Simulation summary

We ran r2SCAN meta-GGA on the (10-10) surface of Zr5Ga3 in P63/mcm (ending in Ga over Zr) and found that its work function is 4.65 eV.
We ran r²SCAN with HSE06 band edges on interstitial Y in tetragonal YOF in P4/nmm (in the growth that favours it most) and found that its formation energy for E_F in the middle of the band gap is 2.32 eV.
When the orthorhombic calcium hafnate (001) surface (outermost layer 2 O, subsurface O) is calculated with r2SCAN meta-GGA, the change in distance of the outermost O atoms from the slab midplane on relaxation is -0.28 Å.
We ran r²SCAN with HSE06 band edges on N(O) in ordered Sr0.75Ca0.25O in Cmmm (site 4h at 0.26 0 0.5) and found that its luminescence band width at 300 K for capture of a hole by the defect with charge -1 is 0.56 eV.
We ran r2SCAN meta-GGA on the Zn(In)–Ti(In) complex in bixbyite indium sesquioxide in Ia-3 (remark: the host may rearrange around Ti_In–Zn_In(+2); the host may rearrange around Zn_In(+1)) and found that its E_bind (> 0 is attractive) for Ti(In)^{+1} + Zn(In)^{+1} ⇌ (Ti(In)-Zn(In))^{+2} is -0.17 eV.
We ran r²SCAN with HSE06 band edges on Li(Ca) in Li4CaB10O16(OH)4 in Pnc2 (in the growth that favours it most) (remark: further charges may be stable) and found that its formation energy for E_F in the middle of the band gap is -0.13 eV.
When the random-alloy phase of Ba4NbTaO9 in P6_3/m is calculated with r2SCAN meta-GGA, the mean nearest-neighbour Nb–O distance is 2.03 Å and the mean nearest-neighbour Ta–O distance is 2.02 Å.
We ran r2SCAN meta-GGA on the (111) surface of Sr8Rh5 in Pm-3m (ending in half a plane of Rh over 4 Sr) and found that its work function is 2.39 eV.